First-principles data

ZnN₆ (zinc nitride) in C2, #5, Ge incorporated on the N sublattice (site 6 of 8), 1 in 48
functional: AM05
net spin magnetization integrated over the cell: 1 μ_B
largest atomic spin magnetic moment: 0.270 μ_B

TaWSSe₃ in P3̄m1, #164, neutral S vacancy defect, 36-atom cell
functional: HSE
DOS near E_F (about ±0.4 eV): 0.291 states/eV per atom

V₆Ni₃Pt intermetallic in Amm2, #38
functional: GGA-PBEsol
DOS near E_F (about ±0.4 eV): 0.954 states/eV per atom

La2NiGa10 in I4/mmm, neutral Ga vacancy (site 1 of 4), 26-atom cell
functional: r2SCAN+SOC
DOS near E_F (about ±0.4 eV): 0.299 states/eV per atom

In₃Ga₄AsSb₆ in P1, #1, neutral Ga antisite on the In site (site 3 of 3), 28-atom cell
functional: r²SCAN
average outward movement of the atoms coordinating the defect site: -0.134 Å
largest atomic shift in the host crystal: 0.149 Å

6R-tantalum disulfide, In incorporated on the Ta sublattice (site 1 of 2), 1 in 8
functional: HSE
DOS near E_F (about ±0.4 eV): 0.343 states/eV per atom

chalcopyrite zinc tin arsenide, Cu incorporated on the Zn sublattice, 1 in 8
functional: PET-OMAD-S (machine-learned potential)
substitutional energy: 0.71 eV

Pt₄Cu₅ intermetallic in I4/mmm, #139, (001)-oriented surface, 5.7 Å film
functional: r²SCAN
E_vac − E_F: 5.24 eV

Cu₆SbAsSe₈ in Amm2, #38
functional: GGA-PBEsol
DOS near E_F (about ±0.4 eV): 0.521 states/eV per atom
mixing energy relative to Cu₃AsSe₄ and Cu₃SbSe₄ in the Pmm2 structure: 1.796 meV/atom

HfRuGa₅ intermetallic in P4/mmm, #123, neutral interstitial C, 28-atom cell
functional: r2SCAN+SOC
DOS near E_F (about ±0.4 eV): 0.332 states/eV per atom

InGa₄NAs₄ in R3m, #160
functional: PET-MAD-S 1.6 (machine-learned potential)
volume per atom: 21.2 Å³/atom

ScGa₃Al₂P₆ (scandium gallium aluminum phosphide) in C222, #21
functional: r²SCAN
volume per atom: 21.3 Å³/atom

Ti₅In₂Sn intermetallic in I4/mmm, #139
functional: GGA-PBEsol
wavenumber of the lowest-lying optical phonon at the Brillouin zone centre (negative if imaginary): 99.29 1/cm

ordered In₀.₇₅Al₀.₂₅As₀.₅Sb₀.₅ (112̄0) surface in P3m1, #156, 8.8 Å film
functional: GGA-PBEsol
electron affinity (EA): 3.83 eV

AgCu₂PS₄ in Pmn2₁, #31, Pb incorporated on the Cu sublattice, 1 in 8
functional: optB86b-vdW
net spin magnetization integrated over the cell: 0.997 μ_B
largest atomic spin magnetic moment: 0.181 μ_B

Ta₂Nb₃C₂N₃ in P3m1, #156
functional: r²SCAN
DOS near E_F (about ±0.4 eV): 0.434 states/eV per atom